F on O's site in amorphous Ga-Zn oxide (Ga:Zn = 1:2), at an O site originally bonded to Ga at 1.86 Å, Ga at 1.88 Å, Zn at 1.96 Å / HSE06 (remark: a learned potential made the glass; not checked against measurements; one site in one model) / energy change on filling the oxygen vacancy from ½F2 (charge 0 before and +1 after, Fermi level at the conduction band edge, negative if favourable): -4.24 eV / energy change on filling the oxygen vacancy from ½F2 (charge +2 before and +1 after, Fermi level at the conduction band edge, negative if favourable): -5.30 eV